| Formula | Space group | Case | Functional | Remark | Result |
|---|---|---|---|---|---|
| gas-phase reaction Mo(CF₃)Cl₅⁻ → Mo(CF₃)Cl₄⁻ + Cl | - | - | ωB97M-V//ωB97X-D3(BJ) | not checked against measurements; far from the other functionals | dissociation energy at 0 K 1.62 eV |
| Ca5Hg3 | I4/mcm | r2SCAN structure | LAK + Boltzmann transport with a constant relaxation time | the same calculation in r2SCAN missed its lab check on Hall coefficients for a constant mean free path | ordinary weak-field Hall coefficient at 295 K (negative if electron-like) (field along a) 0.864 ×10⁻¹⁰ m³/C; ordinary weak-field Hall coefficient at 295 K (negative if electron-like) (field along c) -4.69 ×10⁻¹⁰ m³/C; ordinary weak-field Hall coefficient at 295 K (negative if electron-like) (averaged over directions) -0.988 ×10⁻¹⁰ m³/C |